Calculated properties

At the TASK level, Zn2Sc3InO8 in R-3m (remark: doubtful) shows a harmonic average of the effective mass of holes over crystal directions of 1.664 m_0.